Computed values

When Ag on Si's site in diamond cubic Si [Fd-3m] (charge -1, spin 1, about C3v symmetry, nucleus: Ag with 4 Si at 2.41 to 2.46 Å, part of the defect and with the most spin) is calculated with PBEsol on HSE06 geometries (remark: the ground state is unsure), the Voronoi spin population of the atom is 0.280 electrons.